Calculated properties

With PBEsol ΔSCF on r²SCAN+rVV10 geometries, we obtain for a C atom (in C2H5; bonded to 2 H and C, and to Ge of the surface) of reacted AlEt3 (split into C4H10Al (on Ge) and C2H5 (on Ge)) on bare Ge(100), with buckled dimers (p(2×2)) (coverage 0.78 per nm²) (remark: its lab check passed, but had no case like this; other products may be lower) a BE(C 1s) relative to E_vac of the surface prior to adsorption (single-line experimental calibration) of 288.69 eV.
With r²SCAN+rVV10, we obtain for Cu on Al's site in Al2SbAs in P-4m2 (an ordered alloy) a Bader charge of the Cu atom in charge state -2 of 0.12 e.